Computed values

According to RPBE ΔSCF on r2SCAN+rVV10 geometries, a Cl atom (in CH3AlCl; bonded to Al, and to Ru of the surface) of reacted AlMeCl2 (split into CH3AlCl (on Ru) and Cl (on Ru)) on pristine ruthenium (0001) substrate (surface coverage 0.99 nm⁻²) (remark: not checked against measurements; other products may be lower) has a core-level Cl 2p3/2 binding-energy shift (relative to Cl bonded to Al in gaseous AlMeCl2, after adding the adsorbate-free surface's work function) of -2.42 eV.
According to r2SCAN+rVV10//rev-vdW-DF2, the elementary step SiFI* → SiF* + I* on Si-terminated MoSi2(10-11) (hexagonal phase) (remark: not checked against measurements; the surface itself rearranges) has a reaction energy (each species adsorbed separately) of -0.64 eV.